DFT results

Calculations on the TaC(100)-supported W_3 cluster (bare support) (lowest-energy flat-lying configuration) with r2SCAN+rVV10 yield a d$_{min}$(W-W) in the cluster of 2.43 angstrom, a shortest distance to a surface C atom of 1.97 angstrom, a Bader charge transfer from the cluster to the support (positive when the cluster loses electrons) of 0.32 e, a Σm_Hirshfeld over the cluster atoms (spin only) of 0.0 Bohr magnetons and an adhesion energy relative to the free cluster frozen in its supported geometry (positive = bound) of 11.13 eV.
Calculations on a 4-atom W cluster on bare TiC(100) (lowest flat-lying form) with r2SCAN+rVV10 yield a d$_{min}$(W-W) in the cluster of 2.44 angstrom, a shortest distance to a surface C atom of 1.96 angstrom, a Bader charge transfer from the cluster to the support (positive when the cluster loses electrons) of 0.97 e, a Σm_Hirshfeld over the cluster atoms (spin only) of 2.2 Bohr magnetons and an adhesion energy relative to the free cluster frozen in its supported geometry (positive = bound) of 12.47 eV.
With r2SCAN+rVV10, we obtain for a 3-atom W cluster on Si(100)-(2×1), with one H on each dimer atom (lowest form found, including any reaction with the surface) (remark: an atom lies within the surface; it reacts with the surface, and a lower structure may well be missing) a d$_{min}$(W-W) in the cluster of 2.42 angstrom, a shortest distance to a surface H atom of 1.72 angstrom, a Σm_Hirshfeld over the cluster atoms (spin only) of 0.0 Bohr magnetons and an adhesion energy relative to the free cluster frozen in its supported geometry (positive = bound) of 10.57 eV.
Calculations on a 2-atom W cluster on α-cristobalite SiO2(101) with 4.9 Cl per nm² (lowest heaped or upright form) with r2SCAN+rVV10 yield a d$_{min}$(W-W) in the cluster of 2.11 angstrom, a shortest distance to a surface Cl atom of 2.79 angstrom, a Bader charge transfer from the cluster to the support (positive when the cluster loses electrons) of 0.12 e, a Σm_Hirshfeld over the cluster atoms (spin only) of 0.3 Bohr magnetons and an adhesion energy relative to the free cluster frozen in its supported geometry (positive = bound) of 0.56 eV.